Calculated properties

rhombohedral Li₂HCl (10-10) surface (R-3m), 4.8 Å film / r2SCAN / ionization potential: 5.93 eV